Calculated properties

r2SCAN+SOC gives trigonal Mg2Pd3Sb in P-3m1, #164 (+2.4% isotropic strain within the (0001) plane) a density of states N(E) averaged over approximately E_F ± 0.2 eV of 0.337 states/eV per atom and a direction-averaged in-plane stress σ_ip (positive for tension) of 4.656 GPa.
WC gives Co2NiGe2 in R3m a density of states N(E) averaged over approximately E_F ± 0.2 eV of 0.497 states/eV per atom.
optB88-vdW gives tetragonal Au3ZnGa2 in P4/mmm, #123 a density of states N(E) averaged over approximately E_F ± 0.2 eV of 0.272 states/eV per atom.
DFT (LDA) predicts that rhombohedral ordered InAs0.25Sb0.75 in R3m, #160 has a density of states N(E) averaged over approximately E_F ± 0.2 eV of 0.045 states/eV per atom.
OFR2 gives WC-type NbN in P-6m2, #187 (shear strain of +4.5% between the [11-20] and [1-100] directions) a density of states N(E) averaged over approximately E_F ± 0.2 eV of 0.091 states/eV per atom, a ρ_0λ averaged over transport directions of 68.54 10⁻¹⁶ Ω m², an elastic strain energy of 13.31 meV/atom and a shear stress σ_s of 8.764 GPa.
DFT-PBEsol gives SrAl2H2 in P-3m1 (on the lattice of SrGa2H2) a density of states N(E) averaged over approximately E_F ± 0.2 eV of 0.075 states/eV per atom.
DFT-r2SCAN predicts that cubic TiAg3S4 in P-43m, #215 has a density of states N(E) averaged over approximately E_F ± 0.2 eV of 0.594 states/eV per atom.
r2SCAN+SOC gives trigonal InGa3PSb3 in P3m1, #156 a density of states N(E) averaged over approximately E_F ± 0.2 eV of 0.058 states/eV per atom.
DFT-PBEsol gives tetragonal SrPd2As2 in I4/mmm, #139 a density of states N(E) averaged over approximately E_F ± 0.2 eV of 0.380 states/eV per atom.
DFT-PBEsol predicts that VZn3Ga3 in R-3m has a density of states N(E) averaged over approximately E_F ± 0.2 eV of 0.263 states/eV per atom, a G_VRH of 63.34 GPa, a VRH Young's modulus of 158.4 GPa, a C11 of 217.1 GPa, a C12 of 66.24 GPa and a C13 of 50.24 GPa.
DFT (LDA) gives tetragonal Ti2Ru3RhAl2 in P4/mmm, #123 a density of states N(E) averaged over approximately E_F ± 0.2 eV of 0.301 states/eV per atom.
MS2 predicts that hexagonal LaAlGe in P6/mmm, #191 has a density of states N(E) averaged over approximately E_F ± 0.2 eV of 0.312 states/eV per atom.
mBEEF predicts that WTi3N4 in Pmm2 has a density of states N(E) averaged over approximately E_F ± 0.2 eV of 0.173 states/eV per atom, a spin polarization near E_F of -57.93 % and a highest spin magnetic moment among all atomic sites of 0.701 μB.
DFT-HSE06 gives orthorhombic PrIrPt in Imma, #74 ([100] axis strained uniaxially by -1%) a density of states N(E) averaged over approximately E_F ± 0.2 eV of 0.542 states/eV per atom, a spin polarization near E_F of 2.20 % and a highest spin magnetic moment among all atomic sites of 2.032 μB.
DFT-PBEsol predicts that rhombohedral AlGeSi6 in R3, #146 has a density of states N(E) averaged over approximately E_F ± 0.2 eV of 0.232 states/eV per atom.
DFT-PBEsol gives tetragonal SrAg2Ge2 in I4/mmm, #139 a density of states N(E) averaged over approximately E_F ± 0.2 eV of 0.303 states/eV per atom, an intraband plasma frequency ω_p (isotropic average) of 5.486 eV, a ħω_p,ab of 4.918 eV, a Drude plasma frequency for light polarized along c of 6.475 eV, a ρ_0λ averaged over transport directions of 14.57 10⁻¹⁶ Ω m² and an in-plane ρλ product of 17.74 10⁻¹⁶ Ω m².
DFT-HSE06 gives BaLa3Pd in Pm-3m (on the lattice of BaSr3Pd) a density of states N(E) averaged over approximately E_F ± 0.2 eV of 1.839 states/eV per atom.
rSCAN gives VPd2Pt in P4/mmm (-0.8% biaxial strain in the (100) plane) a density of states N(E) averaged over approximately E_F ± 0.2 eV of 0.888 states/eV per atom, a ⟨v_F⟩ of 2.860 10⁵ m/s, a spin polarization near E_F of 69.66 % and a highest spin magnetic moment among all atomic sites of 1.645 μB.
DFT-PBEsol gives cubic MnAl in Pm-3m, #221 a density of states N(E) averaged over approximately E_F ± 0.2 eV of 1.053 states/eV per atom, a ⟨v_F⟩ of 2.647 10⁵ m/s, a spin polarization near E_F of -83.28 % and a highest spin magnetic moment among all atomic sites of 1.849 μB. When MnAl (τ, P4/mmm) is measured, the ordered moment is 1.94 μB (for Mn).
DFT-r2SCAN gives tetragonal TaRuAl in I4mm, #107 (lattice fixed to that of MoRuAl) a density of states N(E) averaged over approximately E_F ± 0.2 eV of 0.585 states/eV per atom, a ⟨v_F⟩ of 3.196 10⁵ m/s, an intraband plasma frequency ω_p (isotropic average) of 3.728 eV, a ħω_p,ab of 3.583 eV, a Drude plasma frequency for light polarized along c of 4.004 eV and a ρ_0λ averaged over transport directions of 12.57 10⁻¹⁶ Ω m².
PBEsol+SOC predicts that monoclinic Zr2Co2FeNi in C2/m, #12 has a density of states N(E) averaged over approximately E_F ± 0.2 eV of 0.972 states/eV per atom, a highest spin magnetic moment among all atomic sites of 1.850 μB and a largest absolute orbital contribution to an atom's magnetic moment of 0.058 μB.
mBEEF predicts that cubic Ba in Im-3m, #229 has a density of states N(E) averaged over approximately E_F ± 0.2 eV of 1.314 states/eV per atom and a ⟨v_F⟩ of 3.632 10⁵ m/s.
OFR2 predicts that orthorhombic ZrMo5 in Cmmm, #65 has a density of states N(E) averaged over approximately E_F ± 0.2 eV of 0.490 states/eV per atom.
DFT-r2SCAN gives tetragonal CaNiSi in P4/nmm, #129 a density of states N(E) averaged over approximately E_F ± 0.2 eV of 0.622 states/eV per atom.